When PaNiAg4 (Cmcm) is calculated with r²SCAN, the enthalpy of formation is -0.05 eV/atom.

When CuMnInO3 (R3m) is calculated with r2SCAN+U, the shear modulus of elasticity is 32 GPa and the tensile modulus is 89 GPa.

When Ru2WO6 (P321) is calculated with r²SCAN, the crystallographic density D_x is 8.46 g/cc, the E_coh is 5.77 eV/atom and the N(E_F) is 0.068 per eV per atom.

When YIn3N4 (R-3m) is calculated with r²SCAN, the calculated energy gap is 0.84 eV.

We ran the learned potential PET-MAD, at its own relaxed structure and not DFT's on W7Al (P4/mmm) and found that its volume after relaxation with a machine learning potential is 15.80 A^3/atom, its E_f (MLIP energies, MLIP-relaxed geometries) is 0.046 eV/atom and its formation energy with respect to competing phases, with relaxations and energies from the same ML interatomic potential is 81 meV atom⁻¹.

We ran r²SCAN on the Mo3Mn(110) surface (Pm-3n) and found that its surface energy is 2.91 J m⁻².

When GaTi3O6 (P-1) is calculated with r2SCAN+U, the atomic volume is 11.5 A^3/atom.

When VAu5BeSb3 (Pm) is calculated with r2SCAN+rVV10, the atomic volume is 19.7 A^3/atom.